Simulation summary

In experiments on unstrained AlSb (cubic, F-43m), the static permittivity is 11.21. When AlSb in F-43m, No. 216 (-4.5% biaxial strain in the (001) plane, other dimensions held) is calculated with DFT-LDA, the static dielectric constant is 12.2.